Calculated properties

Mn3SiB [Pm-3m] was studied in PBEsol+DMFT at 600 K with a fixed double counting, paramagnetic, where its DMFT gap in the paramagnetic phase equals 0.0 eV, its instantaneous local moment from dynamical mean-field theory equals 2.94 μ_B and its long-time μ_loc (DMFT) equals 2.46 μ_B.

Within PBEsol+DMFT at 600 K with a fixed double counting, paramagnetic, BaLaV4As4 [P4/mmm] (double counting: fixed, bands: pbesol, kelvin: 600) is found to have a DMFT gap in the paramagnetic phase of 0.0 eV, a m*/m_DFT from DMFT of 1.49, a Sommerfeld constant per formula unit calculated within DMFT of 30.7 mJ/(mol K²), a largest dynamically screened local magnetic moment along a single axis in the paramagnetic phase (DMFT) of 0.47 μ_B and a largest equal-time local moment along one axis in DMFT of 1.96 μ_B.

Within PBEsol+DMFT at 600 K with a fixed double counting, paramagnetic, YFe2GeC [Cmcm] (double counting: fixed, bands: pbesol, kelvin: 600) is found to have a DMFT gap in the paramagnetic phase of 0.0 eV, a m*/m_DFT from DMFT of 2.10, a Sommerfeld constant per formula unit calculated within DMFT of 40.8 mJ/(mol K²), a largest dynamically screened local magnetic moment along a single axis in the paramagnetic phase (DMFT) of 0.80 μ_B and a largest equal-time local moment along one axis in DMFT of 1.90 μ_B.

Cr4VWS12 [Amm2] (double counting: fixed, bands: pbesol, kelvin: 600) was studied in PBEsol+DMFT at 600 K with a fixed double counting, paramagnetic, where its DMFT gap in the paramagnetic phase equals 0.0 eV, its m*/m_DFT from DMFT equals 1.53, its Sommerfeld constant per formula unit calculated within DMFT equals 18.8 mJ/(mol K²), its long-time μ_loc (DMFT) equals 0.57 μ_B and its largest equal-time local moment along one axis in DMFT equals 2.06 μ_B.

Co2Be [I4/mmm] was studied in PBEsol+DMFT at 600 K with a fixed double counting, paramagnetic, where its DMFT gap in the paramagnetic phase equals 0.0 eV, its m*/m_DFT from DMFT equals 1.86, its Sommerfeld constant per formula unit calculated within DMFT equals 34.2 mJ/(mol K²), its largest equal-time local moment along one axis in DMFT equals 1.46 μ_B and its largest dynamically screened local magnetic moment along a single axis in the paramagnetic phase (DMFT) equals 0.52 μ_B.

TcFe2P [I-4] (double counting: fixed, bands: pbesol, kelvin: 600) was studied in PBEsol+DMFT at 600 K with a fixed double counting, paramagnetic, where its DMFT gap in the paramagnetic phase equals 0.0 eV, its m*/m_DFT from DMFT equals 2.46, its Sommerfeld constant per formula unit calculated within DMFT equals 34.6 mJ/(mol K²), its largest dynamically screened local magnetic moment along a single axis in the paramagnetic phase (DMFT) equals 1.16 μ_B and its largest equal-time local moment along one axis in DMFT equals 2.02 μ_B.

L10 NiPd (j: 0.3, double counting: fixed, bands: pbesol, kelvin: 600) was studied in PBEsol+DMFT at 600 K with J = 0.3 eV and a fixed double counting, paramagnetic, where its DMFT gap in the paramagnetic phase equals 0.0 eV, its m*/m_DFT from DMFT equals 2.23, its Sommerfeld constant per formula unit calculated within DMFT equals 28.8 mJ/(mol K²), its largest dynamically screened local magnetic moment along a single axis in the paramagnetic phase (DMFT) equals 0.50 μ_B and its largest equal-time local moment along one axis in DMFT equals 1.03 μ_B.

MgFeRu [Imma] (double counting: fixed, bands: pbesol, kelvin: 600) was studied in PBEsol+DMFT at 600 K with a fixed double counting, paramagnetic, where its DMFT gap in the paramagnetic phase equals 0.0 eV, its largest dynamically screened local magnetic moment along a single axis in the paramagnetic phase (DMFT) equals 2.00 μ_B and its largest equal-time local moment along one axis in DMFT equals 2.42 μ_B.

Within PBEsol+DMFT at 600 K with a fixed double counting, paramagnetic, Hf3Fe2CuSn3 [P-62m] (double counting: fixed, bands: pbesol, kelvin: 600) is found to have a DMFT gap in the paramagnetic phase of 0.0 eV, a m*/m_DFT from DMFT of 1.83, a Sommerfeld constant per formula unit calculated within DMFT of 25.7 mJ/(mol K²), a largest dynamically screened local magnetic moment along a single axis in the paramagnetic phase (DMFT) of 0.74 μ_B and a largest equal-time local moment along one axis in DMFT of 1.92 μ_B.

NiCoSe4 [P21/c] (double counting: fixed, bands: r2scan, kelvin: 600) was studied in r2SCAN+DMFT at 600 K with a fixed double counting, paramagnetic, where its DMFT gap in the paramagnetic phase equals 0.0 eV, its largest dynamically screened local magnetic moment along a single axis in the paramagnetic phase (DMFT) equals 0.53 μ_B and its largest equal-time local moment along one axis in DMFT equals 1.44 μ_B.

Within r2SCAN+DMFT at 600 K with a fixed double counting, paramagnetic, La4Co5Ru [C2/m] (double counting: fixed, bands: r2scan, kelvin: 600) is found to have a DMFT gap in the paramagnetic phase of 0.0 eV, a largest dynamically screened local magnetic moment along a single axis in the paramagnetic phase (DMFT) of 0.41 μ_B and a largest equal-time local moment along one axis in DMFT of 1.48 μ_B.

Ca2LuY2Co5C5 [P-4m2] (double counting: fixed, bands: r2scan, kelvin: 600) was studied in r2SCAN+DMFT at 600 K with a fixed double counting, paramagnetic, where its DMFT gap in the paramagnetic phase equals 0.0 eV, its largest dynamically screened local magnetic moment along a single axis in the paramagnetic phase (DMFT) equals 0.68 μ_B and its largest equal-time local moment along one axis in DMFT equals 1.50 μ_B.